At the r²SCAN level, a Ru atom occupying an Ir lattice site (site 2 of 3) in MgLa2Ir4Si3 in C222, orthorhombic (1 of 12 replaced) shows a unit-cell parameter a of 5.913 Å, a b-axis lattice constant of 5.916 Å, a unit cell dimension c of 10.33 Å, an average bond length at the dopant site (4 nearest neighbors) of 2.410 Å and a volume change per atom of 0.073 %.
At the PBEsol level, La2AgF8 in C2/m shows a density of electronic states g(E) within roughly 0.4 eV on either side of the Fermi level of 0.245 states/eV per atom, a Hill-averaged shear modulus GH of 18.94 GPa, an E_Hill of 48.48 GPa, a VRH Poisson's ratio of 0.280, a longitudinal wave velocity of the polycrystalline aggregate of 3.571 km/s and a polycrystalline transverse sound velocity of 1.974 km/s.
At the HISS level, the (100) surface of IrZn8 in I4/mmm (4.1 Å film) shows a calculated energy gap of 0.00 eV.
At the BEEF-vdW level, Pb substituting for In in InGa3As4 in P3m1 (1 in 4) (remark: doubtful: it includes the strain energy of another functional's geometry) shows an energy of substitution of 1.13 eV.